We ran r2SCAN+rVV10 on ReCs₄O₅ (I4, tetragonal) and found that its distance to the convex hull is 45 meV/atom, its cohesive energy is 4.34 eV atom⁻¹, its density ρ is 5.85 g/cm^3 and its formation energy E_f calculated with spin–orbit coupling (SOC) is -1.800 eV atom⁻¹.